{"formula": "diffusion of the pair of substitutional W and a vacancy on Al sites in bulk θ-CuAl2", "xc": "PBEsol", "remark": "not checked against measurements", "E_m [eV]": 1.18}